DFT results

Nb substituting for Mo at a ⟨100⟩ edge dislocation in molybdenum (space group #229) (b = ⟨100⟩, line direction ⟨011⟩, slip plane (011), defect spacing of 8.9 Å along the line) was studied in PBEsol, where its nearest-neighbor distance of Nb at the dislocation core equals 2.54 Å, its net charge of Nb at the dislocation core from Löwdin population analysis equals 0.12 e, its separation between the most favourable binding site and the centre of the dislocation core equals 1.6 Å and its excess Voronoi volume of its most stable site in the clean dislocation core equals 23.7 %.